Simulation summary

Compound	Symmetry	System	Theory	Remark	Result
a-In–Ga–Zn–O with cation ratio In:Ga:Zn = 2:1:2	-	In atom (bonded to 4 O; 2.99 Å from the defect) at interstitial H (charge -1; as H on metal; nearest metals Zn at 1.6 Å, Ga at 2.9 Å, In at 3.0 Å, Zn at 3.0 Å and In at 3.5 Å)	HSE06 on r2SCAN geometries	such values missed their lab check, which had only other elements; a learned potential made the glass; usually not the lowest form at this charge	¹¹⁵In C_Q -331 MHz
atomic N adsorbed on bare anatase TiO2(001)	-	θ = 0.78 nm⁻²	HSE06-D3//r2SCAN+rVV10	not checked against measurements; the real surface's reconstruction is left out; the surface is metastable, as it has a lower form; a bond of the surface opens	adsorption energy, negative when adsorption is favourable -2.92 eV; adsorption energy with respect to 1/2 N2(g) 1.99 eV
hexagonal tungsten carbide	P-6m2	vacancy-assisted zinc migration, replacing tungsten, with a tungsten-site vacancy as its partner	PBEsol on r2SCAN geometries	not checked against measurements; activation energies built on it missed their lab check	Em in the (001) plane 3.31 eV; upper bound on the migration barrier for three-dimensional diffusion 4.27 eV; highest saddle-point energy for solute jumps, relative to the most stable solute–vacancy pair 1.21 eV
monoclinic HfO2	P21/c	S on O's site next to interstitial H, on the O site with 3 Hf neighbours at a mean 2.08 Å, net spin 1 μB at charge +2 and 0 μB at charge +1	r2SCAN	it has rearranged away from the named sites; one charge is never the lowest (negative U); such values missed their lab check	emission FWHM at 0 K for electron capture in charge state +2 0.58 eV